Computed values

## non-crystalline silicon barium yttrium oxynitride (Si0.7Ba0.2Y0.1O1.361N0.259)
r2SCAN+rVV10 results
remark: a learned potential made the glass; this method failed its lab check; its conductivities tend to be low
Allen-Feldman thermal conductivity at 600 K: 0.772 W m-1 K-1

## amorphous Si83H10N7 at 2.344 g/cm³
r2SCAN with HSE06's shift results
remark: a learned potential made the glass; this method failed a lab check: refractive index
refractive index at 633 nm: 3.992

## non-crystalline Te0.53Ge0.39Sn0.08
r2SCAN+rVV10 results
remark: a learned potential made the glass
specific heat capacity in the harmonic approximation at 100 K: 0.189 J g⁻¹ K⁻¹
specific heat capacity in the harmonic approximation at 150 K: 0.212 J g⁻¹ K⁻¹
specific heat capacity in the harmonic approximation at 200 K: 0.222 J g⁻¹ K⁻¹
specific heat capacity in the harmonic approximation at 250 K: 0.227 J g⁻¹ K⁻¹
specific heat capacity in the harmonic approximation at 300 K: 0.230 J g⁻¹ K⁻¹
specific heat capacity in the harmonic approximation at 400 K: 0.233 J g⁻¹ K⁻¹

## non-crystalline In0.33Ga0.26Sn0.22Zn0.19O1.52
r2SCAN+rVV10 results
remark: a learned potential made the glass; this method failed its lab check; its conductivities tend to be low
Allen–Feldman thermal conductivity κAF at 300 K: 0.790 W m-1 K-1
thermal diffusivity (300 K): 0.312 mm²/s

## amorphous Ge20Te74Se6
r2SCAN+rVV10 results
remark: a learned potential made the glass; this method failed its lab check; its conductivities tend to be low
Allen-Feldman thermal conductivity at 600 K: 0.124 W m-1 K-1

## amorphous Si57H43 at 1.769 g/cm³
r2SCAN+rVV10 results
remark: a learned potential made the glass
cell pressure: 1.5 GPa

## amorphous La75Mg25 oxynitride with 13% N
r2SCAN+rVV10 results
remark: a learned potential made the glass; this method failed its lab check; its conductivities tend to be low
Allen-Feldman thermal conductivity at 100 K: 0.417 W m-1 K-1
Allen-Feldman thermal conductivity at 150 K: 0.554 W m-1 K-1
Allen-Feldman thermal conductivity at 200 K: 0.644 W m-1 K-1
Allen-Feldman thermal conductivity at 250 K: 0.702 W m-1 K-1
Allen-Feldman thermal conductivity at 400 K: 0.785 W m-1 K-1
Allen-Feldman thermal conductivity at 500 K: 0.809 W m-1 K-1

## non-crystalline Se0.41Si0.38Te0.21
r2SCAN+rVV10 results
remark: a learned potential made the glass
density ρ: 3.624 g/cc
modulus of elasticity: 17.110 GPa
average coordination number Z: 2.760
mean nearest-neighbour bond distance: 2.373 angstrom
energy of formation from the elements: -0.224 eV per atom